Simulation summary

[DFT-HSE06] 2H-MoSe₂, Hf_Mo center: lowest value of q among the stable charge states = -2 e